First-principles data

crystal	space group	theory	vibrational free energy F_vib at T = 50 K [meV per atom]	vibrational free energy F_vib at T = 100 K [meV per atom]	vibrational free energy F_vib at T = 200 K [meV per atom]	vibrational free energy F_vib at T = 298 K [meV per atom]	vibrational free energy F_vib at T = 600 K [meV per atom]	vibrational free energy F_vib at T = 1000 K [meV per atom]
Rb2IrF6	P-3m1	r²SCAN	41	36	17	-12	-141	-371
beta-Y2Si2O7	C2/m	r²SCAN	84	83	75	61	-14	-167
orthorhombic CaMg₃O₄	Pmmm	r²SCAN	66	65	59	46	-31	-190
orthorhombic GdY₇O₁₂	I2₁2₁2₁	r²SCAN	59	57	48	32	-58	-234
triclinic CsLiN₂H₄S₂O₆	P-1	r²SCAN	148	146	135	120	45	-100
rhombohedral Sc₂S₃	R-3	r²SCAN	42	40	27	5	-105	-309
KCrO2	R-3m	r²SCAN+U	64	63	55	40	-43	-209
tetragonal BaMg₂Ge₂	I4/mmm	r²SCAN	28	24	3	-28	-169	-415